Crystal; Symmetry; Functional; V/N [Å^3/atom]
ScIn2; P6/mmm; DFT-PBEsol; 22.2
Cu7Ge; Fm-3m; hybrid DFT (HSE06); 12.3